We ran LAK on r2SCAN geometries on an In atom (bonded to 5 O; 2.64 Å from the defect) at an O vacancy holding two H (charge +2; as one H on metal and a hydroxyl; the missing O was bonded to 2 In and 2 Zn; nearest metals In at 2.0 Å, In at 2.2 Å, Zn at 2.2 Å, Zn at 2.3 Å and Ga at 3.4 Å) in low-density a-InGaZnO₄ model with ρ = 5.24 g·cm⁻³ (remark: such values missed their lab check, which had only other elements; a learned potential made the glass) and found that its C_Q(¹¹⁵In) is -219 MHz.